First-principles data

Crystal; Case; Functional; Net spin on all the B atoms [electrons]; Net spin on all the H atoms [electrons]; Net spin on all the N atoms [electrons]
hexagonal BN; B–H complex (B_N–H_i), at the measured lattice, charge 0, spin 1/2, about Cs symmetry; PBEsol on HSE06 geometries; 0.71; 0.07; 0.22